DFT results

- ordered CoGe$_{0.25}$Si$_{0.75}$ (R3): rev-vdW-DF2 average volume per atom 11.2 A^3/atom
- K$_3$TeF (Pm$\bar{3}$m), under biaxial strain of +1.2% in the (001) plane: GGA-PBEsol average volume per atom 29.0 A^3/atom
- AgGdS$_2$ (R3m): LAK largest local spin magnetic moment μ$_{spin}$ 6.738 μ_B
- karrooite (magnesium dititanate), under biaxial strain of +1% in the (001) plane: GGA-PBE strain energy 2.324 meV per atom, avg. in-plane stress (+ = tension) 3.419 GPa